[r2SCAN on HSE06 geometries] α-quartz silicon dioxide [#154], F_i–H_i pair, charge +1, spin 1/2, about C1 symmetry, nucleus: O with 2 Si at 1.60 to 1.63 Å, 2.45 Å from the atom with the most spin (remark: HSE06, which gave the structure, may spread the hole too far): quadrupole coupling eQVzz/h of ¹⁷O = -4.66 MHz, net spin on the atom (in its Voronoi cell) = 0.079 electrons